First-principles data

Dy2O3 in Ia-3, interstitial C by HSE06 (remark: a lower state may be missing; a further charge may be stable; this method missed its lab check) -> most positive thermodynamically stable charge state 4 e, lowest stable defect charge state -2 e
monoclinic hafnium oxide in #14, complex formed by substitutional F on the O site and an O vacancy defect, charge 0, spin 1/2, on the O site with 4 Hf at a mean 2.20 Å and the O site with 3 Hf at a mean 2.08 Å, about C1 symmetry, nucleus: O with 4 Hf at 2.11 to 2.25 Å, 3.92 Å from the atom with the most spin by PBEsol on HSE06 geometries -> isotropic ¹⁷O HFCC -3.67 MHz, anisotropic part b of the ¹⁷O hyperfine interaction (A∥ = a_iso + 2b) -3.36 MHz, C_Q(¹⁷O) -1.35 MHz, N↑ − N↓ in the atom's Voronoi cell 0.048 electrons
metathesis reaction WOCl4 + Si2H6 → WH(O)Cl3 + SiH3SiH2Cl in the gas phase by r2SCAN-D4//ωB97X-D3(BJ) (remark: not checked against measurements) -> Δ_rH(298 K) 1.6 kJ/mol
a-SiO2 (4.1 OH/nm²), etch step (*O)2Si(OH)2 + H2O(g) + NH3(g) → (*O)Si(OH)3 + *OH + NH3(g) (H2O breaking the Si-O back bond, with NH3 as the proton's relay; once the site has reacted with 1 H2O), at the silicon atom originally bound to oxygen at 1.61, 1.63, 1.63 and 1.63 Å, with the 1.63 Å bond being cleaved, 1.45 nm² slab model by r2SCAN+rVV10 (remark: one patch of a glass that a learned potential made; one site of one small amorphous model; the surface is metastable, as it has a lower form) -> ZPE(TS) − ZPE(adsorbed reactant) -0.02 eV, zero-point vibrational energy (ZPVE) contribution to the transition state energy relative to isolated reactants 0.17 eV, zero-point correction ΔE_ZPE to the adsorption energy of the co-adsorbed reactant pair 0.19 eV, zero-point contribution to ΔE_rxn from separated reactants to separated products 0.07 eV